r2SCAN+rVV10 gives Fm-3m Ag(110) on Pnma LaLuO3(100) (remark: this method failed a lab check: work of separation) a work of separation of 1.06 J/m^2.
r2SCAN+rVV10 predicts that a cubic TaN(100)/fcc Co(100) junction has a work of separation of 2.88 J/m^2, a shortest nearest-neighbour distance across the interface of 2.22 Å and a ΔΦ (TaN relative to Co) of -1.26 eV.
r2SCAN+rVV10 predicts that a PtIn<sub>2</sub>(111)/GaS(0001) junction (remark: this method failed a lab check: work of separation) has a work of separation of 0.350 J/m^2.
r2SCAN+rVV10 predicts that R-3c Ga2O3(01-12) on P4/ncc Sr3SiO5(110) has a work of separation of 1.56 J/m^2, a shortest nearest-neighbour distance across the interface of 1.83 Å and an interface dipole (ID) of 2.20 eV.